Computed values

HSE06 on r2SCAN geometries run on amorphous In-Ga-Zn oxide (In:Ga:Zn = 1:1:4), O atom (bonded to 2 In and 2 Zn; 3.14 Å from the defect) at an O vacancy (charge +2; the missing O was bonded to 2 In and 2 Zn; nearest metals Zn at 2.2 Å, Zn at 2.2 Å, Ga at 2.7 Å, In at 2.8 Å and In at 2.9 Å) (remark: such values missed their lab check; a learned potential made the glass; the sign means little, as η is near 1) finished: oxygen-17 quadrupolar coupling C_Q = 3.57 MHz
r2SCAN+rVV10 run on F on Sb's site in free-standing monolayer antimonene (buckled honeycomb) (remark: the same atoms are lower as another defect; such values missed their lab check) finished: acceptor ionization energy (-/0) = 1.33 eV, (-/0) defect level below the bottom of the conduction band = 0.17 eV, defect level ε(0/-1) with respect to the vacuum level = -3.74 eV
rev-vdW-DF2 run on the reaction SiCl2CH3* → SiClCH3* + Cl* on Si/Ti-terminated C54-TiSi2(131) (axes a < b < c) (remark: not checked against measurements) finished: reaction energy for separately adsorbed reactants and products = -0.37 eV
optB88-vdW on rev-vdW-DF2 geometries run on clean Cu(100), ordered monolayer of the phosphonic acid C6H2F5O3P (R-PO(OH)2 → RPO3H* + ½ H2, R = pentafluorophenyl) (remark: not checked against measurements; a small difference, which magnifies errors) finished: reaction energy ΔEr per molecule inserted into the monolayer (from 2.63 to 3.16 molecules/nm², negative if downhill) = -3.1 eV, reaction energy ΔEr per molecule inserted into the monolayer (from 3.16 to 3.94 molecules/nm², negative if downhill) = -3.1 eV